DFT results

With DFT (r2SCAN), we obtain for La₅TaN₆ in C2/m a density of states at the Fermi energy including spin-orbit interaction of 0.25 per eV per atom and an E_coh with spin-orbit coupling of 6.11 eV per atom.
Calculations on La₃Pt₂Cu₂Si₄ in Immm with DFT (r2SCAN) yield a theoretical electronic band gap E_g with SOC included of 0.00 eV.
With r2SCAN+rVV10 shifted to the HSE06 gap, we obtain for C₂₀H₂₀S₂ in P-1 an energy at which direct absorption first reaches 1 per micrometre of 3.38 eV, a theoretical onset–gap separation (E_onset − E_gap) of 0.01 eV, an energy at which direct absorption first reaches 10 per micrometre of 3.38 eV, a linear absorption coefficient (direct transitions, 589 nm) of 0.00 per μm and a theoretical maximum power conversion efficiency of a 0.5 μm thick solar cell from direct absorption of 1.8 %.
Calculations on Sr₃SeO₆ in R-3 with DFT (r2SCAN) yield an energy spacing of the two uppermost valence bands of 0.08 eV.
Calculations on Sc3BiAsO in P21/m with DFT (r2SCAN) yield an imaginary part of the interband dielectric function at 3 eV of 11 and an imaginary part of the interband dielectric function at 5 eV of 7.6.
Calculations on Ag₂In₂GeS₆ in Cc with DFT (r2SCAN) yield an electron band mass of 0.26 m_e.
Calculations on La₃Nb₂P₂N₄ in I4/mmm with DFT (r2SCAN) yield a wavelength of the reflectance dip of 500 nm and a reflectivity at the dip of 38 %.
With r2SCAN+rVV10, we obtain for TlPbO₂Br in P2₁/m an electron effective mass along a direction 3° from [100] of 1.1 m_e, an effective electron mass in the b direction of 1.4 m_e and an electron mass 3° off the ab-plane normal of 3.0 m_e.
Calculations on dysprosium hexacyanocobaltate in P6₃/mmc with DFT (r2SCAN) yield an electron occupation of the 5d subshell per dysprosium atom of 1.2, an occupied Dy 5d band center relative to the valence band maximum of -3.39 eV, an electron occupation of the 3d subshell per cobalt atom of 7.6, an occupied Co 3d band center relative to the valence band maximum of -1.65 eV, an electron occupation of the 2p subshell per carbon atom of 2.4 and an occupied C 2p band center relative to the valence band maximum of -2.74 eV.
Calculations on HgZn₂In₂I₆ in P-1 with r2SCAN+rVV10 yield an electron occupation of the 5p subshell per indium atom of 1.1, an electron occupation of the 5p subshell per iodine atom of 5.4 and an occupied I 5p band center relative to the valence band maximum of -2.38 eV.
With r2SCAN+rVV10, we obtain for RaGa₂Te₄ in I422 a formation energy relative to the convex hull of 6 meV per atom, an E_coh per atom of 3.44 eV per atom, a density of 5.73 g/cm³ and an E_form (SOC) of -0.892 eV per atom.
Calculations on La₂MgAg₃Zn₄ in P-4m2 with DFT (r2SCAN) yield a ρλ figure of merit along the worst transport axis of 16.2 ×10⁻¹⁶ Ω m².
Calculations on C15H12CdN4O4 in P-1 with r2SCAN+rVV10 yield a m_e* at 13° from b of 9.2 m_e, a m_e* at 27° from [111] of 22 m_e and a m_e* at 6° from [10−1] of 37 m_e.
With DFT (r2SCAN), we obtain for Ti₆P₂O in C2/m a ρλ figure of merit along the worst transport axis of 35.1 ×10⁻¹⁶ Ω m².
Calculations on Rb₂NiBr₂Cl₂ in Cmmm with r2SCAN+U+rVV10 yield an electron occupation of the 4p subshell per rubidium atom of 6.0, an occupied Rb 4p band center relative to the valence band maximum of -9.18 eV, an electron occupation of the 3d subshell per nickel atom of 8.3, an occupied Ni 3d band center relative to the valence band maximum of -3.76 eV, an electron occupation of the 4p subshell per bromine atom of 5.6 and an occupied Br 4p band center relative to the valence band maximum of -1.32 eV.
Calculations on Y2Te5O13 in P-1 with r2SCAN+rVV10 yield a stiffness matrix element C45 of 2.5 GPa, a stiffness matrix element C46 of 2.0 GPa and a stiffness matrix element C56 of -2.9 GPa.
With r2SCAN+U, we obtain for CoP4O12 in P-1 a VB effective density of states at 300 K of 2.3e+20 cm^-3, a splitting between the top valence band and the next same-spin band of 0.02 eV and a magnitude of the VBM offset between spin channels of 0.08 eV.
With DFT (r2SCAN), we obtain for Hf₂Ni₂Ga in P4/mbm an electron occupation of the 4p subshell per gallium atom of 2.5 and a barycentre of the filled part of the Ga 4p band referenced to the Fermi energy of -2.98 eV.
Calculations on Ag₃TaSe₃S in R3m with r2SCAN+rVV10 yield a B_0 of 24 GPa.
Calculations on Rb₂Se₂O₇ in C2/c with hybrid DFT (HSE06) yield a theoretical electronic band gap of 5.4 eV.
With r2SCAN shifted to the HSE06 gap + spin-orbit coupling, we obtain for LiBiW₂O₈ in P2/c an energy at which direct absorption first reaches 1 per micrometre of 3.15 eV, a theoretical onset–gap separation (E_onset − E_gap) of 0.18 eV, an energy at which direct absorption first reaches 10 per micrometre of 3.74 eV, a linear absorption coefficient (direct transitions, 589 nm) of 0.00 per μm and a theoretical maximum power conversion efficiency of a 0.5 μm thick solar cell from direct absorption of 2.8 %.
With DFT (r2SCAN), we obtain for RuRhAl₂ in P4/mmm an electron occupation of the 4d subshell per ruthenium atom of 7.7, a barycentre of the filled part of the Ru 4d band referenced to the Fermi energy of -2.04 eV, an electron occupation of the 4d subshell per rhodium atom of 8.5, a barycentre of the filled part of the Rh 4d band referenced to the Fermi energy of -2.82 eV, an electron occupation of the 3p subshell per aluminum atom of 2.0 and a barycentre of the filled part of the Al 3p band referenced to the Fermi energy of -3.88 eV.
With r2SCAN shifted to the HSE06 gap, we obtain for Si in P2221 a long-wavelength refractive index of 3.41, a high-frequency dielectric constant of 11.6, a refractive index at a wavelength of 589 nm of 4.03, a zero-frequency electronic birefringence Δn(0) of 0.073, a double refraction for 589 nm light of 0.128 and an energy at which direct absorption first reaches 1 per micrometre of 1.96 eV. Experimentally, Si (Fd-3m) has a refractive index of 3.49 (at 1350 nm). Experimentally, Si (diamond, Fd-3m) has an electronic permittivity of 11.7 (300 K).
With DFT (r2SCAN), we obtain for GaV₃O₉ in C2/c a Ga-site V_zz of 1.74 ×10²¹ V/m², an asymmetry parameter of the electric field gradient at Ga of 0.96, an absolute value of eQV_zz/h at the gallium nucleus of 7.18 MHz and a highest Ga NQR frequency of 4.10 MHz.